According to HSE06, neutral Pb on the Se site in Pb7S2Se2Te3 (P-1) (supercell size: 28 atoms, reference: pure elements) (remark: doubtful: it includes the strain energy of another functional's geometry) has an E_form of 3.0 eV.

At the OFR2 level, neutral B on the P site (site 4 of 4) in B3P2Sb (P3m1) (supercell size: 48 atoms, reference: pure elements) (remark: doubtful: it includes the strain energy of another functional's geometry) shows an E_form of 2.5 eV.

According to LDA, ZrTaC (P2/m) (remark: doubtful: it includes the strain energy of another functional's geometry) has an energy of mixing ΔE_mix (reference states: Zr2C and Ta2C, both in space group P-3m1) of 46.41 meV atom⁻¹.

At the r2SCAN level, AgBr3Rb (I4/m) shows an enthalpy of formation of -1.2 eV per atom.